Calculated properties

HSE06 gives the (11-20) rhombohedral LuKO2 surface (#166) (6.7 Å slab) a calculated band gap of 3.44 eV.

HISS gives the (001) surface of Sc2Te3 (Fddd) (6.1 Å film) a calculated band gap of 1.74 eV.

LDA gives a 2D slab of monoclinic MoNbS3Se (#6) (4 layers thick) a calculated band gap of 0.00 eV.

revPBE0 gives monoclinic Ge3SnSiC3 (#8) a calculated band gap of 1.26 eV.

PBEsol+U gives monoclinic ZnCa5O6 (#12) a calculated band gap of 3.44 eV.

HSE06 predicts that Zr3Ni4BiAsSb2 (I222) has a calculated band gap of 0.70 eV.

HISS predicts that the (0 0 1) tetragonal Ni5Co4 surface (#139) (3.5 Å slab) has a calculated band gap of 0.00 eV.

HSE06 predicts that the (100) surface of Sr5SSe4 (I4/mmm) (4.4 Å film) has a calculated band gap of 3.19 eV.

rVV10 gives monoclinic MoTaS4 (#7) a calculated band gap of 0.00 eV.

HSE06 predicts that the (110) surface of CuBiSF2 (Cmcm) (11.0 Å film) has a calculated band gap of 3.44 eV.

HISS predicts that orthorhombic ordered Cd0.5Zn0.5S (#26) has a calculated band gap of 3.10 eV.

MVS gives orthorhombic PbBaO2 (#26) a calculated band gap of 2.06 eV.

HISS gives a (11-20) thin film of silver indium selenide (AgInSe2) (approximately 9 Å thick, indexed in the ordered unit cell, with S on the outermost Se sites) a calculated band gap of 1.79 eV.

r2SCAN+SOC gives the (1 0 1) tetragonal TiHfSi surface (#129) (9.9 Å slab) a calculated band gap of 0.00 eV.

HSE06 gives the (0 1 0) monoclinic SnGaBaSb3 surface (#11) (6.7 Å slab) a calculated band gap of 0.00 eV.

PBEsol predicts that orthorhombic AuCuCa2 (#65) has a calculated band gap of 0.00 eV.

HSEsol predicts that the (1 0 0) orthorhombic Y3AsS2 surface (#71) (5.9 Å slab) has a calculated band gap of 0.00 eV.

HISS gives a 2D slab of monoclinic GaYI4 (#12) (1L) a calculated band gap of 2.42 eV.

HSE06 predicts that the (10-10) trigonal Ru3Nb2Ti surface (#164) (15.2 Å slab) has a calculated band gap of 0.00 eV.

LDA predicts that the (1 1 0) cubic ZnCuScMg surface (#216) (9.0 Å slab) has a calculated band gap of 0.00 eV.

r²SCAN gives orthorhombic Mg2PbSn2Se2Te3 (#71) a calculated band gap of 0.60 eV.

HSE06 predicts that orthorhombic Zn6Cu5Pd (#65) has a calculated band gap of 0.00 eV.

PBEsol predicts that the (100) surface of TlFeSe2 (C2/m) (15.4 Å film) (remark: not the ground state; doubtful) has a calculated band gap of 0.00 eV. When bulk TlFeSe2 (C2/m) is measured, the band gap is 0.68 eV (electrical conductivity vs temperature).

HSE06 predicts that the (0 0 1) monoclinic Ni3La2Si2 surface (#12) (5.9 Å slab) has a calculated band gap of 0.00 eV.

HSE06 gives cubic Rh2ZrSc (#225) a calculated band gap of 0.00 eV.

r²SCAN gives monoclinic Ni2Ir2ZrHf (#6) a calculated band gap of 0.00 eV.

r2SCAN+D4 predicts that the (11-20) hexagonal CdBaOPo surface (#186) (11.1 Å slab) has a calculated band gap of 1.90 eV.

HSE06 gives the (110) surface of MnCo4Pd (P2/m) (4.4 Å film) a calculated band gap of 0.00 eV.

HSE06 predicts that monoclinic Hg2Cd3SeTe4 (#8) has a calculated band gap of 0.51 eV.

HSE06 predicts that monoclinic Al4Ga6As5P3Sb2 (#5) has a calculated band gap of 1.46 eV.

HISS gives the (0 0 1) orthorhombic CoNb surface (#62) (10.0 Å slab) a calculated band gap of 0.00 eV.

HSE06 predicts that the (0 0 1) tetragonal NbHf4N5 surface (#87) (6.7 Å slab) has a calculated band gap of 0.00 eV.